crystal, symmetry, functional, remark, formation enthalpy [eV per atom]
MnFePd2 intermetallic, "Pmmm, no. 47", MACE-MPA-0 (machine-learned potential), not the ground state, -0.12